Simulation summary

Q: What does r2SCAN+rVV10 give for an unsupported 6-cation-layer (010) slab cleaved from ferroelectric o-ZrO2 (Pca21) (unpassivated film, in-plane lattice biaxially strained by -3%, c is the polar axis) (remark: the same calculation in HSE06 missed its lab check; the k-mesh can miss a band edge)?
A: The depth of the bulk valence band maximum below the higher of the two surface vacuum levels is 7.99 eV and the ionisation energy I from bulk Ev at the face with lower E_vac is 7.96 eV.

Q: What does r2SCAN+rVV10 give for an unsupported 6-cation-layer (100) slab cleaved from ferroelectric o-Hf0.5Zr0.5O2 (Pca21) (Ps along c, interleaved Hf and Zr atomic layers, double-sided HF adsorption, 2 per side per 26 Å² cell) (remark: the same calculation in HSE06 missed its lab check; sensitive to the arrangement of H; the k-mesh can miss a band edge)?
A: The ionisation energy from the bulk band edge (polarisation's positive face) is 7.50 eV and the IP (bulk VBM, P⁻ surface) is 7.68 eV.